Computed values

LaAu<sub>2</sub>ZnGa<sub>2</sub> in P-3m1 | OFR2 | formation energy -0.55 eV per atom
Mg<sub>5</sub>Si in P-62m | PBEsol | formation energy 0.05 eV per atom
CdZn<sub>5</sub>Te<sub>6</sub> in R3m | PBEsol | formation energy -0.38 eV per atom
Ta2CdCl6 in C2/m | r2SCAN+D3(BJ) | formation energy -1.23 eV per atom
Sn<sub>2</sub>GeSi in I-42d | PET-OMat-S (machine-learned potential) | formation energy 0.09 eV per atom
TiTa<sub>4</sub> in R-3m | HSE06 (remark: doubtful: it includes the strain energy of another functional's geometry) | formation energy 0.06 eV per atom
NbMo2Se2Te4 in P-6m2 | optB88-vdW (remark: doubtful: it includes the strain energy of another functional's geometry) | formation energy -0.40 eV per atom
BaSr<sub>2</sub>S<sub>3</sub> in P-3m1 | r2SCAN+D3(BJ) | formation energy -2.54 eV per atom
SrPt2 in Fd-3m | optPBE-vdW | formation energy -0.92 eV per atom
Ga3AlP3N in Pmm2 | r2SCAN | formation energy -0.54 eV per atom
Li<sub>3</sub>InAg<sub>2</sub>At<sub>6</sub> in P31m | PBEsol | formation energy -0.68 eV per atom
NaAu<sub>3</sub>HfTe<sub>4</sub> in P-43m | AM05+SOC (remark: doubtful: it includes the strain energy of another functional's geometry) | formation energy -0.40 eV per atom